With PBEsol, we obtain for the (110) facet of Ti2CN (space group P4/mmm) (4.2 Å film) an electronic density of states near the Fermi level (within about 0.2 eV) of 0.358 states/eV per atom.